Computed values

SevenNet-l3i5 (machine-learned potential) predicts that CoPdGe₂Si₂ (space group R3̄m, rhombohedral) has a K_0 of 103 GPa.

PBE gives Ni2TeCS2 (space group P21) (-0.5% biaxial strain in the (001) plane) an a-axis lattice constant of 5.323 angstrom, a length of lattice vector b of 5.911 angstrom, a unit cell dimension c of 6.045 angstrom, a crystallographic density D_x of 5.623 g cm⁻³, a mean nearest-neighbour (NN) spacing of 2.022 angstrom and a shortest C–neighbor distance in the first coordination shell of 1.711 angstrom.

HSE03 gives an atomically thin sheet of PbO (on the lattice of SnO) an electron affinity χ of 1.64 eV.

PBE+U predicts that VAs₃O₉ (space group Cc, monoclinic) has a formation energy from the elements of -1.78 eV atom⁻¹.